{"compound": "MoAl", "space_group": "Pmma, #51", "method": "PBEsol+DMFT", "maximum long-time d-shell magnetic moment in the paramagnetic phase [Bohr magnetons]": 0.077, "instantaneous d-shell moment (maximum over sites) [Bohr magnetons]": 1.744, "m*/m_band": 1.108}
{"compound": "SnGeSTe", "space_group": "Pmn21, #31", "method": "rev-vdW-DF2", "theoretical VBM–CBM gap [eV]": 0.42}